Simulation summary

crystal; symmetry; case; method; surface energy γ [J/m^2]
monoclinic Pd7Se2; P21/c; (012)-oriented surface; r²SCAN; 0.95
monoclinic Ac3GeS2; C2/c; (131)-oriented surface; r²SCAN; 0.63
tetragonal NbNi4As2; P42/mnm; (211)-oriented surface, without spin polarization; r²SCAN; 1.49
cubic MgPdIn; F-43m; (111)-oriented surface; GGA-PBEsol; 0.85
tetragonal BaAu4In4; P42/nmc; (211)-oriented surface; r²SCAN; 0.64
hexagonal Hf4AsN4Te; P63/mmc; (0001)-oriented surface; r²SCAN; 0.44
orthorhombic Cd4Te3Se; Pmm2; (010)-oriented surface; r2SCAN+rVV10; 0.38
orthorhombic Sc7HfV7O28(CO4); Fmm2; (100)-oriented surface; r²SCAN; 2.18
ScTi3C3N; P4/nmm; (001) surface; r²SCAN; 1.24
orthorhombic CaLaN3; Cmcm; (100)-oriented surface; r²SCAN; 0.61
orthorhombic La2Ru; Pnma; (010)-oriented surface; r²SCAN; 0.78
hexagonal YNi3Cu2; P6/mmm; (21-30)-oriented surface, without spin polarization; r²SCAN; 1.98
trigonal SrMg2Se3; P-3m1; (10-12)-oriented surface; r2SCAN+rVV10; 0.47
triclinic Hf6Ge11; P1; (010)-oriented surface; r²SCAN; 1.49
Mg12Ni5Ti2O21; C2; (13-5) surface; r²SCAN; 1.06
triclinic Zr3Ti3Mo4Te3Se7S10; P1; (001)-oriented surface; r2SCAN+rVV10; 0.15
hexagonal Rh5Ge3; P63/mcm; (10-12)-oriented surface; r²SCAN; 1.24
tetragonal Ti3Si2; P4/mbm; (201)-oriented surface; r²SCAN; 2.16
orthorhombic CuAu2Hg2; Cmmm; (010)-oriented surface; r²SCAN; 0.53
SrSiP2; I-42d; (102) surface; r²SCAN; 0.78
trigonal NaGe10MoTe8Se4; P3m1; (0001)-oriented surface; r2SCAN+rVV10; 0.33
TlBi15O8F32; P1; (100) surface; r2SCAN+rVV10; 0.53
tetragonal Ag2BeSiSe4; I-4; (110)-oriented surface; r²SCAN; 0.53
tetragonal WMoB2; I41md; (112)-oriented surface; DFT-LDA; 3.04